When MnS (space group R-3m) (-1.2% equibiaxial strain in (0001)) is calculated with DFT-PBEsol (remark: doubtful: the gap is so narrow that the bands may be inverted), the direction-averaged hole mass m_h (harmonic mean) is 0.208 m0.
We ran DFT-PBEsol on CuIn4AuSn4 (space group C2) (+0.75% equibiaxial strain in (001)) (remark: doubtful: the k-mesh, or the interpolation on it, may be too coarse) and found that its N(E) within ~0.2 eV of E_F is 0.386 states/eV per atom.
We ran DFT (LDA) on Mn2AsCl (space group P4mm) (+4.5% [110]/[001] shear strain) and found that its calculated bandgap is 0.00 eV.
We ran DFT (r2SCAN) on gamma-TaNO (+1.6% biaxial (001) strain at constant perpendicular cell length) and found that its average nearest-neighbor distance is 1.963 Å, its minimum first-shell distance around O is 1.923 Å and its longest O bond length in the first coordination shell is 2.004 Å.
When SiO2 (space group P212121) (-1.5% equibiaxial strain in (100)) is calculated with non-SCC DFTB (tight binding), the strain energy is 1.357 meV per atom and the mean in-plane normal stress in the tension-positive convention is -1.080 GPa.
When Al4NPAs2 (space group Cm) (-1.5% equibiaxial strain in (001)) is calculated with RPBE (remark: doubtful: the gap is so narrow that the bands may be crossed or inverted), the calculated minimum direct band gap is 0.142 eV.
When MnFe2Pt4Co5 (space group Pmmm) is calculated with SevenNet-l3i5 (machine-learned potential), the lowest zone-centre optic mode frequency (negative when imaginary) is -55.70 cm-1.
We ran PBE0 on PbCdS2 (space group I4/mcm) (on the lattice of PbHgS2) and found that its calculated minimum direct band gap is 1.106 eV.
When EuFe4Sn2 (space group Pnnm) is calculated with PBE+U, the max. atomic spin moment m_s is 6.750 μ_B.
When NaCrO2 (space group C2/m) is calculated with DFT-PBE, the calculated bandgap is 1.65 eV.
We ran revTPSS on NiAs-type FeSe (+1.5% equibiaxial strain in (0001)) and found that its N(E) within ~0.2 eV of E_F is 0.956 states/eV per atom, its avg. Fermi velocity v_F is 3.277 10⁵ m/s, its electron spin polarization in an energy window around E_F is -41.15 % and its max. atomic spin moment m_s is 2.524 μ_B.
When RbMnSb (space group P4/nmm) is calculated with TASK, the electron band mass is 1.32 m0.
When Ba2LaAg5S6 (space group C2/m) (+2.4% biaxial (001) strain at constant perpendicular cell length) is calculated with HSE06@PBE, the calculated minimum direct band gap is 2.589 eV.
When Zn2SSe (space group P3m1) (-3% equibiaxial strain in (0001)) is calculated with MACE-MPA-0 (machine-learned potential), the atomic volume is 21.1 Å^3/atom.
When AuO2 (space group R-3m) is calculated with optB88-vdW, the heat of formation is 0.13 eV/atom.
When ScGa2AlN4 (space group P3m1) is calculated with DFT (LDA), the direction-averaged hole mass m_h (harmonic mean) is 0.577 m0.